Simulation summary

As incorporated on the Se sublattice in Bi2O2Se (No. 139) (1 out of 5) was studied in PBE, where its maximum local spin moment equals 0.229 μB. Ba2SrTi3O9 (No. 164) was studied in SevenNet-0 (machine-learned potential), where its atomic volume equals 13 A^3/atom. Within PBE, Sb incorporated on the Si sublattice in FeB-type TiSi (12.5% Sb doping) is found to have a near-Fermi-level density of states (DOS, window half-width ≈ 0.4 eV) of 0.456 states/eV per atom. Within PET-MAD-S 1.6 (machine-learned potential), HfZrC2 (P-6m2) is found to have an atomic volume of 13 A^3/atom.